First-principles data

compound; space group; system; theory; result
corundum (Al2O3); -; Sc_{Al} defect, spin-1/2 center with charge +1 and roughly C1 symmetry; PBEsol on HSE06 geometries; "net spin on all the Al atoms -0.01 electrons; net spin on all the O atoms 1.01 electrons; net spin on all the Sc atoms 0.00 electrons"
wurtzite AlN; P63mc; Ga on Al's site next to a vacancy of N, charge +2, spin 1/2, about Cs symmetry; HSE06; "net spin on all the Al atoms 0.48 electrons; net spin on all the Ga atoms 0.22 electrons; net spin on all the N atoms 0.30 electrons"